DFT results

hybrid DFT (HSE06) gives an Au-for-Cd substitution in ordered Mg₀.₂₅Cd₀.₂₅Hg₀.₅Te in P-42m, no. 111 (1 in 4) a computed widest gap near the Fermi level of 0.795 eV and a computed gap between filled and empty levels of 0.000 eV.
DFT (r2SCAN) gives CaYRh₄Ge₄ in Cmmm, no. 65 a lattice constant a of 5.838 Å, a lattice constant b of 5.840 Å and a lattice constant c of 10.33 Å.
vdW-DF2 predicts that a Cd-for-Mg substitution in Mg₂Sc₆CO in Fm-3m, no. 225 (1 in 6) has a substitution energy of -0.61 eV.
DFT (LDA) predicts that the (10-10) surface of Hf5In in P-62m (18.8 Å film) has a density of states within about 0.2 eV of the Fermi level of 1.007 states/eV per atom.
DFT (r2SCAN) gives a neutral Nb vacancy defect (site 3 of 3) in Nb₁₀Ge₇ in P-31m, no. 162 (34-atom cell) a density of states within about 0.4 eV of the Fermi level of 0.489 states/eV per atom.
DFT (r2SCAN) predicts that BaGa (100) in I4/mmm, no. 139 (7.3 Å film) has a mean distance to the nearest neighbour of 2.920 Å, a distance between the film's outermost nuclei of 5.550 Å and a shortest distance between two atoms of 2.447 Å.
hybrid DFT (HSE06) predicts that the (110) surface of Hf2InB2 in Cmmm (12.1 Å film) (remark: doubtful: it includes the strain energy of another functional's geometry) has a surface energy of 2.27 J/m2.
DFT (LDA) gives AgBi₂Se₃Cl (010) in P2₁/m, no. 11 (10.2 Å film) an ionization potential of 5.31 eV.
DFT (r2SCAN) predicts that Ag2HgSiSe2Te2 in C2 has a computed widest gap near the Fermi level of 0.426 eV and a computed gap between filled and empty levels of 0.426 eV.
PET-OMat-S (machine-learned potential) gives RhPt₂Sn₄ in C2/m, no. 12 a volume of 21.5 Å³/atom.
vdW-DF-cx predicts that an isolated sheet of Bi₂In₂Sb₂Te₉ has an electron affinity of 4.71 eV.
MACE-MPA-0 (machine-learned potential) predicts that BaMgIn₂Ga₂ in P-3m1, no. 164 has a formation energy of -0.30 eV/atom.
DFT (LDA) gives a neutral Pd vacancy (site 2 of 3) in Pd5AuAl6 in P2/m (24-atom cell, from the pure elements) (remark: doubtful: it includes the strain energy of another functional's geometry) a formation energy of 2.01 eV.
hybrid DFT (HSE06) gives a Zn-for-Cu substitution (next to 4 Cu, 4 Mg and 4 Pd) in Mg₂Pd₃Cu₃ in Pmmm, no. 47 (1 in 12) a density of states within about 0.4 eV of the Fermi level of 0.181 states/eV per atom.
rVV10 predicts that neutral antisite Sr on the Bi sublattice in Sr₃Bi₂Se₆ in R-3m, no. 166 (33-atom cell, from the pure elements) has a formation energy of -2.51 eV.
vdW-DF-cx gives Pt₇Cu₄ (010) in P-1, no. 2 (13.8 Å film) a density of states within about 0.2 eV of the Fermi level of 1.013 states/eV per atom.
BEEF-vdW predicts that an isolated sheet of ScIn₂Se₄ in R-3m, no. 166 (2 layers) has a cleavage energy of 0.18 J/m2.
TM predicts that Sn substituting for Cr in Cr3Si in Pm-3n (1 in 24) has a density of states within about 0.4 eV of the Fermi level of 0.729 states/eV per atom.
r2SCAN+D3(BJ) gives a sheet of Zr4Se3Te5 in Pm (1 layer) a density of states within about 0.2 eV of the Fermi level of 0.143 states/eV per atom.
r2SCAN+rVV10 predicts that W substituting for Mg in MgCu2SiS4 in Pmn21 (1 in 4) has a net spin moment of the cell of 2 μB and a largest spin moment on one atom of 0.962 μB.
DFT (r2SCAN) predicts that a P-for-Bi substitution in SrPd₂Bi in R-3m, no. 166 (1 in 8) (remark: doubtful) has a density of states within about 0.4 eV of the Fermi level of 0.428 states/eV per atom.
hybrid DFT (HSE06) gives the (10-10) surface of BaNi2Ge in P63/mmc (10.7 Å film) (remark: doubtful) a density of states within about 0.2 eV of the Fermi level of 0.461 states/eV per atom.
r2SCAN+D3(BJ)-ATM predicts that a neutral O vacancy (site 7 of 8) in CdZnO2 in Cm (32-atom cell, from the pure elements) (remark: doubtful: it includes the strain energy of another functional's geometry) has a formation energy of 2.60 eV.
MACE-MPA-0 (machine-learned potential) predicts that ordered YAgSe₀.₇₅S₀.₂₅Te in Cm, no. 8 has a bulk modulus of 51 GPa.